Formula & Symmetry & Method & Result \\
\hline
K$_{2}$Rb$_{2}$CsF$_{5}$ & Immm, orthorhombic & r²SCAN+rVV10 & lowest optical phonon frequency 45 cm⁻¹; highest Γ-point phonon frequency including LO–TO splitting 305 cm⁻¹; combined spectral width of the hyperbolic regions 123 cm⁻¹ \\
NbO2Cl & Pnma & r²SCAN+rVV10 & lowest optical phonon frequency 26 cm⁻¹; highest Γ-point phonon frequency including LO–TO splitting 928 cm⁻¹; combined spectral width of the hyperbolic regions 506 cm⁻¹; lowest polar transverse optical phonon frequency ω$_{TO}$ 98 cm⁻¹ \\
RbCaCl3 & Pm-3m & r²SCAN+rVV10 & lowest optical phonon frequency 30 cm⁻¹; wavenumber span over which the real part of the dielectric function ε$_{1}$ is negative, within 30 to 330 cm⁻¹ 87 cm⁻¹ \\
PbCsBr$_{3}$ & P4/mbm, tetragonal & r²SCAN+rVV10 & lowest optical phonon frequency 6 cm⁻¹; frequency of the highest phonon mode 158 cm⁻¹ \\
RbSbTe2 & R-3m & r²SCAN+rVV10 & lowest optical phonon frequency 54 cm⁻¹; highest Γ-point phonon frequency including LO–TO splitting 165 cm⁻¹ \\
cotunnite-type PbBr$_{2}$ & Pnma, orthorhombic & r²SCAN+rVV10 & lowest optical phonon frequency 21 cm⁻¹; highest Γ-point phonon frequency including LO–TO splitting 151 cm⁻¹; combined spectral width of the hyperbolic regions 76 cm⁻¹; lowest polar transverse optical phonon frequency ω$_{TO}$ 21 cm⁻¹ \\
Tl$_{4}$Br$_{3}$Cl & P4/mmm, tetragonal & r²SCAN+rVV10 & lowest optical phonon frequency 16 cm⁻¹; highest Γ-point phonon frequency including LO–TO splitting 163 cm⁻¹ \\
UCaO$_{4}$ & R-3m, rhombohedral & r²SCAN+rVV10 & lowest optical phonon frequency 165 cm⁻¹; highest Γ-point phonon frequency including LO–TO splitting 760 cm⁻¹; combined spectral width of the hyperbolic regions 449 cm⁻¹; lowest polar transverse optical phonon frequency ω$_{TO}$ 165 cm⁻¹ \\
BeCaF$_{4}$ & I4$_{1}$/amd, tetragonal & r²SCAN+rVV10 & lowest optical phonon frequency 65 cm⁻¹; highest Γ-point phonon frequency including LO–TO splitting 973 cm⁻¹; combined spectral width of the hyperbolic regions 295 cm⁻¹ \\
ScSCNCl$_{2}$ & Pmc2$_{1}$, orthorhombic & r²SCAN+rVV10 & lowest optical phonon frequency 27 cm⁻¹; highest Γ-point phonon frequency including LO–TO splitting 2170 cm⁻¹; combined spectral width of the hyperbolic regions 231 cm⁻¹; lowest polar transverse optical phonon frequency ω$_{TO}$ 136 cm⁻¹ \\
AgSbS$_{2}$ & R-3m, rhombohedral & r²SCAN+rVV10 & lowest optical phonon frequency 46 cm⁻¹; highest Γ-point phonon frequency including LO–TO splitting 255 cm⁻¹; vibrational frequency of silver moving in phase with its own copies 70 cm⁻¹ \\
SrTl$_{2}$I$_{4}$ & I4/mmm, tetragonal & r²SCAN+rVV10 & lowest optical phonon frequency 28 cm⁻¹; frequency of the highest phonon mode 124 cm⁻¹ \\
antifluorite Rb$_{2}$O & - & r2SCAN meta-GGA & lowest optical phonon frequency 109 cm⁻¹; wavenumber span over which the real part of the dielectric function ε$_{1}$ is negative, within 30 to 330 cm⁻¹ 125 cm⁻¹ \\
BN & P4$_{2}$/mnm, tetragonal & r²SCAN+D4 & lowest optical phonon frequency 249 cm⁻¹; highest Γ-point phonon frequency including LO–TO splitting 1399 cm⁻¹; combined spectral width of the hyperbolic regions 362 cm⁻¹ \\
CsCl-type TlI & Pm-3m & r²SCAN+rVV10 & lowest optical phonon frequency 35 cm⁻¹; highest Γ-point phonon frequency including LO–TO splitting 88 cm⁻¹ \\
OsV$_{3}$Si$_{4}$ & R3, rhombohedral & r2SCAN meta-GGA & lowest optical phonon frequency 152 cm⁻¹; highest zone-centre vibrational wavenumber excluding the longitudinal-optical (LO) shift 493 cm⁻¹; r.m.s. frequency √⟨ω²⟩ of the vibrational modes 291 cm⁻¹ \\